Computed values

adsorbate-free Ir(111) surface, ordered monolayer of the sulfonic acid C18H38O3S (R-SO3H → RSO3* + ½ H2, R = octadecyl)
functional: r2SCAN+rVV10 on rev-vdW-DF2 geometries
remark: this kind of calculation missed its lab check
optimal packing density among 3.93, 4.49 and 5.24 (lowest energy per molecule): 4.49 molecules/nm²

bare (11̄02)-oriented α-Al₂O₃ substrate, ordered monolayer of the alcohol C8H18O (R-OH → RO* + H*, R = octyl, H* on a surface anion)
functional: r2SCAN+rVV10 on rev-vdW-DF2 geometries
remark: this kind of calculation missed its lab check
surface coverage giving the lowest energy per molecule, out of 2.74 and 4.11: 4.11 molecules/nm²